Computed values

| formula | symmetry | system | method | remark | result |
|---|---|---|---|---|---|
| near-interface Mg_Ga plus H in an a-Al2O3/a-InGaZnO4 stack | - | 2.3 Å into the amorphous InGaZnO4 from interface 1 | r2SCAN | one site in one model; one charge is only metastable; includes a wider rearrangement of the stack; the same calculation in HSE06 missed its lab check | transition level above valence band of amorphous InGaZnO4 (+1/0) -0.26 eV |
| F/α-cristobalite SiO2(101) at a coverage of 4.9 nm⁻² | - | etch step (*O)3SiF + H2O(g) → (*O)2SiF(OH) + *OH (H2O breaking the Si-O back bond), 1.63 nm² cell | r2SCAN+rVV10 | charges from the smooth valence density | total Bader charge of the atoms that came from the gas (at the transition state) -0.03 e; total Bader charge of the atoms that came from the gas (with the products adsorbed) -0.08 e |
| hafnium monosilicide (HfSi) | Pnma | (201)-oriented surface, outer planes as cut: Si/Si/HfSi/Hf at depths of 0.0/0.3/0.9/1.5 Å, axes: 6.9 × 3.8 × 5.2 Å | optB88-vdW//rev-vdW-DF2 | not checked against measurements | surface energy (at mid-range chemical potentials) 2.2 J/m2 |
| monoclinic HfO2 | P21/c | W on Hf's site, charge -1, spin 3/2, about C1 symmetry, nucleus: Hf with 7 O at 2.04 to 2.24 Å, 3.15 Å from the atom with the most spin | DD-PBE0 on HSE06 geometries | - | net spin on the atom (in its Voronoi cell) 0.007 electrons |
| pristine W(110) | - | S atom (bonded to H and C, and to 2 W of the surface) of intact adsorbed EtSH, coverage 0.88 per nm² | r2SCAN ΔSCF on r2SCAN+rVV10 geometries | its lab check passed, but had no case like this; at best metastable, as a reacted form is lower | core-level S 2p3/2 binding energy (from the Fermi level, calibrated to one measured line) 164.11 eV |
| 4H-SiC | P63mc | Co on C's site, 4H polytype, quasi-cubic (k) C site, charge +1, Co relaxed off the site, like an interstitial beside a vacancy, no free-carrier scattering, averaged over directions | PBEsol (partly with r2SCAN force constants) + T-matrix and Boltzmann transport | the same calculation in r2SCAN missed its lab check on dopants that give free carriers; the defect's scattering is probably a little low; from a small supercell, whose images affect the defect strongly; rough, as a distortion around the defect is nearly unstable | threshold defect concentration (lowering the lattice thermal conductivity at 300 K by 10%) 1.9e+18 cm⁻³; threshold defect concentration (lowering the lattice thermal conductivity at 300 K by 50%) 2.7e+19 cm⁻³ |
| gas-phase electron-impact dissociative ionization e + ScOF → ScF⁺ + O + 2e | - | - | PBE0-D3(BJ)//ωB97X-D3(BJ) | not checked against measurements | thermochemical threshold energy at 0 K 13.05 eV |
| Si–N bond rupture upon H3PO4 attack on the silicon nitride model compound Si(OH)3-NH2 in aqueous media | - | 2 further explicit waters, etchant at 1 mol/L, associative path | LC-ωPBE-D3(BJ)/SMD//B3LYP-D4 | this method missed its lab check; ωB97M-V's Si-N barriers are far below those from measured etch rates | Gibbs energy barrier at 25 °C (largest rise from the reactants or any minimum reached first) 31.6 kJ/mol; log10 of the Eyring rate per bond in s⁻¹ (25 °C, 1 mol/L of etchant) 7.3 |
| bare Mo(110) surface | - | MoO2Cl2 adsorbed on a full inhibitor layer of bis(dimethylamino)dimethylsilane (bound by SiMe2(NMe2)2 → SiC6H17N2* + ½ H2; 2.0 per nm²), 1.54 nm² cell, gas at 10 Pa | transition-state theory on rev-vdW-DF2//r2SCAN+rVV10 | not checked against measurements; the adsorbed precursor is ionized, so this holds only at about one per cell; with estimated vibrations | log10 of the equilibrium fractional coverage by the intact molecule, ignoring reactions (400 °C) -4.7 |
| pristine Ru(0001) | - | ordered monolayer of the alkyne C8H6 (R-C≡CH → RCC* + ½ H2, R = phenyl), 3.97 molecules per nm², 2 per cell | rev-vdW-DF2 | this kind of calculation missed its lab check; such tilts were far too large | mean tilt of the tails from the surface normal 21 degrees |
| gas-phase dissociative ionization e⁻ + In(NMe3) → In + NMe3⁺ + 2 e⁻ | - | - | B2GP-PLYP-D3(BJ)//ωB97X-D3(BJ) | not checked against measurements | thermochemical threshold energy at 0 K 8.16 eV |
| HF adsorbed on Rh(111) precovered with 11.9 O per nm² | - | 1.01 nm² cell | r2SCAN+rVV10//rev-vdW-DF2 | the same calculation in rev-vdW-DF2 missed its lab check on clean surfaces; the slab's lower magnetic state isn't used | adsorption energy (negative if bound) -0.28 eV; change in adsorption energy from the clean surface (positive if weaker) -0.03 eV |
| tetragonal (P42/nmc) HfO2 with In on 6.25% of the cation sites and compensating vacancies on 1.56% of the O sites | - | stress-free, one quasi-random Hf30In2O63 cell | r2SCAN | the same calculation in r2SCAN+rVV10 missed its lab check; the tetragonal cell is distorted, and is tetragonal only on average | mean static permittivity (at fixed strain) 30.7; lowest principal static permittivity (at fixed strain) 18.9; middle principal static permittivity (at fixed strain) 35.3; highest principal static permittivity (at fixed strain) 37.8 |
| HF2⁻-mediated Si–N bond breaking in the SiF3-NHSiH3 cluster model of silicon nitride in water | - | no further explicit waters, etchant at 1 mol/L, associative path | LC-ωPBE-D3(BJ)/SMD//B3LYP-D4 | this method missed its lab check; with so few waters the separated reactants lie too high, so the etchant seems too reactive | Gibbs energy of the reactant complex relative to the separated reactants (25 °C) 14.5 kJ/mol; Gibbs energy of the first transition state relative to the separated reactants (Si-F forms, 25 °C) 20.0 kJ/mol; Gibbs energy of the first intermediate relative to the separated reactants (adduct, 25 °C) -25.9 kJ/mol; Gibbs energy of the second transition state relative to the separated reactants (Si-F forms and H transfer, 25 °C) 9.7 kJ/mol; Gibbs energy of the second intermediate relative to the separated reactants (adduct, 25 °C) -94.9 kJ/mol; Gibbs energy of the product complex relative to the separated reactants (25 °C) -66.0 kJ/mol |
| polar Pca2₁ phase of HfO2 with 6.25 cat.% Y and compensating vacancies on 1.56% of O sites | - | (001) film at -3% biaxial strain, one quasi-random Hf30Y2O63 cell | HSE06 on r2SCAN+rVV10 geometries | not checked against measurements | calculated band gap (counting any defect levels) 4.9 eV |
| amorphous phase of In-Ga-Zn-O with 1:3:2 cation stoichiometry | - | Zn atom (bonded to 4 O; 3.73 Å from the defect) at an O vacancy holding one H (charge -1; as H on metal; the missing O was bonded to 2 Ga and 1 Zn; nearest metals Zn at 1.2 Å, Ga at 1.8 Å, Ga at 2.2 Å, Zn at 3.1 Å and Zn at 3.6 Å) | r2SCAN | such values missed their lab check; a learned potential made the glass; metals trap two of the electrons, and in HSE06 such forms are almost never as stable as charge +1; includes a lasting rearrangement of the glass; the sign means little, as η is near 1 | quadrupole coupling C_Q of ⁶⁷Zn -22.5 MHz; field-gradient asymmetry η 0.98 |
| F_O in amorphous In-Ga-Zn-O (In:Ga:Zn = 1:2:1) | - | at an O site originally bonded to Ga at 1.88 Å, Zn at 2.03 Å, Zn at 2.12 Å, In at 2.32 Å, Fermi level at the conduction band minimum, against ½F2 and ½O2 | r2SCAN | a learned potential made the glass; not checked against measurements; one site in one model; includes a lasting rearrangement of the glass | formation energy (charge +1) -0.78 eV |
| 2-atom Sn cluster on bare β-Mo2N(001) | - | lowest form found, unreacted with the surface | RPBE | the same calculation in r2SCAN+rVV10 missed its lab check | binding energy per atom against isolated adatoms (positive if bound) -0.26 eV; energy to detach one atom as an isolated adatom -0.53 eV; binding energy per atom against free atoms (positive if bound) 3.25 eV |
| gas-phase reaction NbBr5 → NbBr4 + Br | - | - | a collision-limit estimate on r2SCAN-D4//PBE0-D3(BJ) | not checked against measurements | log10 of an upper bound on the high-pressure rate constant in s⁻¹ (200 °C) -8.2; log10 of an upper bound on the high-pressure rate constant in s⁻¹ (300 °C) -3.8; log10 of an upper bound on the high-pressure rate constant in s⁻¹ (400 °C) -0.8 |
| Si–Si bond breaking by F⁻ attack on Si(SiH3)2(OH)-SiH3 in water (cluster model for Si) | - | 4 further explicit waters, etchant at 1 mol/L, associative path | LC-ωPBE-D3(BJ)/SMD//B3LYP-D4 | this method missed its lab check; the change with temperature is unreliable | log10 of the Eyring rate per bond in s⁻¹ (80 °C, 1 mol/L of etchant) -1.6 |
| Si substituting for Ti at the coincidence interface of C54 TiSi2(001) with bcc Ta(110) | - | one antisite atom per 1.18 nm², matched at 6:15 surface cells, rotated by 10.7°, Ta strained by 1.6% and 0.2%, with a the shortest axis and c the longest | r2SCAN | not checked against measurements; an idealized interface, with no sites tried inside the Ta | segregation energy from a substitutional site in bulk TiSi2 (negative if bound) (most stable site) -3.24 eV |
| HfSiO4 | I41/amd | Mo on Si's site, with the pure elements as reservoirs | r2SCAN with HSE06 band edges | not checked against measurements | formation energy with Fermi level in mid gap 5.62 eV; most stable charge with Fermi level in mid gap 1 e |
| the gas-phase ion-pair formation e⁻ + Mo(CO)(PH3) → Mo(PH3)⁻ + CO⁺ + e⁻ | - | - | ωB97M-V//ωB97X-D3(BJ) | not checked against measurements; a ground state's spin is unsure; the neutral has a lower form | thermochemical threshold energy at 0 K 15.00 eV |
| an O vacancy holding two H in amorphous Ga-Zn oxide (Ga:Zn = 1:5) | - | mean over sites | DD-PBE0 | a learned potential made the glass; not checked against measurements | reaction energy per H of filling the vacancy from H2 gas (negative if favourable) (charge 0 when empty and 0 when filled, Fermi level at the conduction band minimum) -0.05 eV; reaction energy per H of filling the vacancy from H2 gas (negative if favourable) (charge +2 when empty and 0 when filled, Fermi level at the conduction band minimum) -0.92 eV |
| amorphous In-Ga-Zn oxide (In:Ga:Zn = 4:2:3) | - | O atom (neighbours Ga at 1.90 Å (which has 4 O), Zn at 1.96 Å (4 O), In at 2.13 Å (5 O), Zn at 2.14 Å (4 O); 2.1 Å from the defect) at an O vacancy (charge +2; the missing O was bonded to 1 Ga and 2 Zn; nearest metals Zn at 2.0 Å, Ga at 2.1 Å, Zn at 2.3 Å, In at 3.5 Å and Ga at 3.6 Å) | r2SCAN ΔSCF | not checked against measurements; a learned potential made the glass; without the cell's charged background, about 0.2 eV higher per unit of positive charge | core-level O 1s binding-energy shift (relative to its element's mean in the defect-free film) 0.55 eV |
| N on O's site in amorphous In-Ga-Zn oxide (In:Ga:Zn = 3:1:2) | - | at an O site originally bonded to Ga at 1.85 Å, Zn at 2.02 Å, Zn at 2.05 Å, In at 2.11 Å, Fermi level at the conduction band minimum, against ½N2 and ½O2 | DD-PBE0 | a learned potential made the glass; not checked against measurements, and a related check on crystals missed; one site in one model; includes a lasting rearrangement of the glass | formation energy (charge +1) 5.40 eV |
| scandium trialuminide (Al3Sc) | Pm-3m | Cl hopping between interstitial positions | r2SCAN + harmonic transition-state theory | not checked against measurements; most of the impurity would be trapped at vacancies, so a measured diffusivity would be lower | log10 of the diffusivity in m²/s (100 °C) -14.1; log10 of the diffusivity in m²/s (400 °C) -11.1; log10 of the diffusivity in m²/s (800 °C) -9.7; activation energy of diffusion (Arrhenius slope at 400 °C) 0.50 eV; log10 of the diffusion prefactor D0 in m²/s (400 °C) -7.3 |
| CF2 on Si(111) terminated by one H atom per surface Si atom | - | coverage 0.87 per nm², intact | r2SCAN+rVV10 | at best metastable, as a reacted form is lower in r2SCAN+rVV10 | net Bader charge on the adsorbate -0.02 e; vacuum level shift on adsorption -0.11 eV |
| interstitial O in amorphous In-Ga-Zn oxide (In:Ga:Zn = 3:1:1) | - | at a site where it rests at charge 0 as a peroxide ion, with O bonded to In at 2.19 Å, In at 2.25 Å, and O bonded to Zn at 2.05 Å, In at 2.23 Å | HSE06 (relaxed in HSE06) | a learned potential made the glass; not checked against measurements, and a related check on crystals missed; one site in one model; includes a lasting rearrangement of the glass | transition level below conduction band (-1/-2) 1.04 eV; transition level above valence band (0/-2) 1.59 eV; transition level above valence band (-1/-2) 1.19 eV |
| a-InGaZnO4 at a low density of 5.53 g/cm³ | - | O atom (bonded to 1 In, 1 Ga and 2 Zn; 2.68 Å from the defect) at interstitial H (charge -1; as a hydroxyl; nearest metals In at 2.5 Å, Ga at 2.6 Å, In at 2.8 Å, In at 2.8 Å and Zn at 2.9 Å) | r2SCAN | such values missed their lab check; a learned potential made the glass; it may ionize in a larger cell; metals trap two of the electrons, and in HSE06 such forms are almost never as stable as charge +1 | quadrupole coupling C_Q of ¹⁷O 2.13 MHz; field-gradient asymmetry η 0.47 |
| gas-phase electron-impact dissociative ionization e + NiH2 → NiH⁺ + H + 2e | - | - | B2GP-PLYP-D3(BJ)//ωB97X-D3(BJ) | not checked against measurements; a ground state's spin is unsure | thermochemical threshold energy at 0 K 10.34 eV |
| InBi | P4/nmm | r2SCAN structure | PBEsol | without dispersion, so weakly bound layers or chains may lie too far apart | mean Fermi velocity 7.40 ×10⁵ m/s |